First-principles data

Formula, System, Method, Remark, Change in adsorption energy relative to the clean surface (positive = weaker binding) [eV]
MoO2Br2 on B-precovered Mo(321) (16.2 B/nm²), 1.11 nm² of surface per periodic cell, r²SCAN+rVV10//rev-vdW-DF2, the same calculation in rev-vdW-DF2 missed its lab check on clean surfaces; it may split as it lands; an adsorbed state may be short-lived; the search may have missed a lower arrangement of the layer, 3.50
Rh(CH2CHCH2)3 adsorbed on Rh(111) precovered with 3.8 I per nm², 1.57 nm² cell, optB88-vdW//rev-vdW-DF2, the same calculation in rev-vdW-DF2 missed its lab check on clean surfaces; it may split as it lands; it binds differently on the clean surface, 0.55
MoCl5 on Si-terminated tetragonal MoSi2(112) with 5.6 preadsorbed I atoms per nm², 1.24 nm² of surface per periodic cell, rev-vdW-DF2, "this method missed its lab check on clean surfaces; the surface itself rearranges; the layer rearranges into a higher form than its reference, and a lower one may exist; an adsorbed state may be short-lived; the search may have missed a lower arrangement of the layer; it binds differently on the clean surface", 2.37
COOH coadsorbed with acac on Ir(211) (acac preadsorbed at 1.6 nm⁻²), "1.82 nm² cell, acac: acetylacetonate", rev-vdW-DF2, this method missed its lab check on clean surfaces; the layer has a lower arrangement that the search missed; the search may have missed a lower arrangement of the layer; the clean surface's cell may differ in width, -0.10
adsorbed CH2 on chd-precovered (1.9 nm⁻²) Ru(0001), "1.59 nm² cell, chd: 1,3-cyclohexadiene", optB88-vdW//rev-vdW-DF2, the same calculation in rev-vdW-DF2 missed its lab check on clean surfaces; the clean surface's cell may differ in width, 0.15
SiHI2 adsorbed on Si-terminated CoSi2(111) precovered with 2.7 Me-amd per nm², "1.49 nm² cell, Me-amd: N,N'-dimethylacetamidinate", r²SCAN+rVV10//rev-vdW-DF2, "the same calculation in rev-vdW-DF2 missed its lab check on clean surfaces; the layer rearranges into a higher form than its reference, and a lower one may exist; an adsorbed state may be short-lived; the layer has a lower arrangement that the search missed; the clean surface's cell may differ in width", 0.43